Simulation summary

crystal  symmetry  system  functional  result
Mg2TiCd  P4/mmm  -  MACE-MPA-0 (machine-learned potential)  energy of formation 0.04 eV per atom
Cu3Au-type PtNi₃  -  in the ferromagnetic phase  BLYP+SOC  density of states within about 0.4 eV of the Fermi level 1.555 states/eV per atom; largest spin moment on one atom 0.574 μB; largest orbital moment on one atom, in size 0.087 μB
CdAl2SnO6  P-3m1  +2% biaxial strain in the (0001) plane, other dimensions held  r²SCAN+D3(BJ)  mean distance to the nearest neighbour 1.922 Å; shortest distance from Al to its first shell of neighbours 1.701 Å; longest distance from Al to its first shell of neighbours 1.917 Å
trigonal Co₂C  P3̄1m, #162  -  r2SCAN  density of states within about 0.2 eV of the Fermi level 1.054 states/eV per atom